Calculated properties

crystal; space group; case; method; result
Sc4ZnC2Bi; P-6m2, hexagonal; -; MACE-MPA-0 (machine-learned potential); K0 74 GPa
Cu3SbS4; P-43m; W substituting for Sb, 1 in 4; DFT-r2SCAN; "a 5.354 Å; average of the 4 shortest interatomic distances from the doping site 2.243 Å; change in cell volume per atom -1.076 %"